Computed values

Formula & Space group & Theory & Remark & Density of states within about 0.2 eV of the Fermi level [states/eV per atom] \\
\hline
CuIn$_{5}$ & P4/mmm & BEEF-vdW & doubtful & 0.454 \\